Simulation summary

vdW-DF3-opt2 predicts that ReTa (Pm-3m) has an average volume per atom of 16.1 Å3/atom.
DFT (LDA) predicts that HgLiKS₂ (I-4m2) (remark: without LO-TO splitting) has a highest optical phonon frequency at Γ of 356 cm⁻¹.
DFT (LDA) gives Bi₄Sb₂S₃ (P-3m1) a bulk elastic modulus of 50 GPa.
PET-MAD-S 1.6 (machine-learned potential) gives Zn₂Mg₂Sr (I4/mmm) a frequency of the lowest Γ-point optical mode (negative values denote imaginary frequencies) of 101.9 cm⁻¹.
DFT (PBEsol) gives MoVC₂ (R3m) (fixed TiMoC₂ cell) an intrinsic resistivity at 300 K of 27.1 μΩ-cm.
r²SCAN+SOC gives La₃Rb₃S₃Te₂Se (Cm) (fixed K₃La₃S₃Te₂Se cell) a calculated bandgap energy of 2.08 eV.
MS2 gives Rh₂Ni (Immm) (remark: doubtful: it includes the strain energy of another functional's geometry) a formation energy per atom of 0.05 eV/atom.
DFT (r2SCAN) predicts that Ta3WN4 (P-6m2) has a density of states within about 0.4 eV of the Fermi energy of 0.298 states/eV per atom and a highest zone-center phonon frequency of the computed cell of 620.4 cm⁻¹.
G0W0+BSE predicts that ScYRb₂S₄ (P-3m1) (fixed Cs₂YScS₄ cell) has a binding energy of the lowest zero-momentum exciton of 0.656 eV, an energy of the first bright exciton of 3.668 eV and a n at 589 nm including e–h interaction of 2.259.
DFT (r2SCAN) gives YAgSe2 (C2/m) (+0.5% biaxial strain in the (010) plane) a longest Y–neighbour distance in the first coordination sphere of 2.897 Å and an out-of-plane strain ε_⊥ for the (010) orientation of -0.313 %.
DFT (PBEsol) predicts that cubic TaKO₃ ([001], [110] shear strain component = +2.4%) has an E_strain of 2.268 meV per atom and a shear stress τ of 2.392 GPa.
DFT (PBEsol) gives MgSr₄O₅ (I4/mmm) a formation energy per atom of -2.67 eV/atom.
DFT (r2SCAN) gives HfGe3O8 (P2/m) (on the lattice of HfTi3O8) a mean nearest-neighbor separation of 1.963 Å and a ⟨d_NN⟩ (Ge site, 6-fold coordination) of 1.958 Å.
SCAN predicts that La₂Cu₂GeSn (P3m1) (fixed Y₂Cu₂GeSn cell) has a calculated bandgap energy of 0.00 eV.
optB88-vdW predicts that AlGa₂PtLa (Imm2) has a density of states within about 0.2 eV of the Fermi energy of 0.465 states/eV per atom.
hybrid DFT (HSE06) predicts that InAlAsSb (P2221) has a formation energy per atom of -0.34 eV/atom.
hybrid DFT (HSE06) predicts that CuRuZrSc (F-43m) (remark: doubtful: it includes the strain energy of another functional's geometry) has a formation energy per atom of -0.51 eV/atom.
DFT (r2SCAN) predicts that Zn₅CdSTe₃Se₂ (Cm) has an average volume per atom of 25.9 Å3/atom.
revTPSS gives Sr3ZnN2O (P4/mmm) a formation energy per atom of -1.19 eV/atom.
DFT (PBEsol) predicts that PtTe2 (P-3m1) has a density of states within about 0.4 eV of the Fermi energy of 0.407 states/eV per atom, a G_VRH of 38.85 GPa, a Young's modulus (Voigt–Reuss–Hill average) of 97.20 GPa, an elastic stiffness c11 of 160.9 GPa, an elastic stiffness c12 of 54.47 GPa and an elastic stiffness c13 of 39.00 GPa.
HSE06+D3(BJ) gives MoNbSe₃Te (P3m1) ((0001) in-plane biaxial strain of -1%) an average volume per atom of 20.1 Å3/atom.
DFT (PBEsol) gives BiHg₄Sb₇ (P3m1) a formation energy per atom of 0.03 eV/atom.
DFT (r2SCAN) gives HgAgCuGeS₄ (I-4) (remark: doubtful: the gap is so narrow that the bands may be inverted) a harmonic mean of the directional hole effective masses of 0.203 m₀.
BLYP gives BiRhZr (F-43m) (remark: without LO-TO splitting) a highest optical phonon frequency at Γ of 172 cm⁻¹.